Simulation summary

monoclinic BaSeS (Cc, monoclinic); DFT (PBEsol) (remark: doubtful); reciprocal of the direction-averaged inverse hole effective mass 1.333 m₀
orthorhombic Ni5Si (010) (Pmmn, orthorhombic), 10.9 Å film; MS-PBEl; electronic DOS in a window of about ±0.2 eV centered on the Fermi energy 0.725 states/eV per atom; DOS spin polarization near E_F -50.02 %; largest on-site spin moment 0.528 μB
hexagonal TaVSi (P-62m, hexagonal), neutral antisite Si on the vanadium sublattice, 27-atom cell; DFT (r2SCAN); average outward movement of the atoms coordinating the defect site -0.010 Å; maximum host-atom displacement Δr_max 0.087 Å
tetragonal Ba2AgO4 (001) (I4/mmm, tetragonal), 12.9 Å film; r2SCAN+rVV10; WF 3.57 eV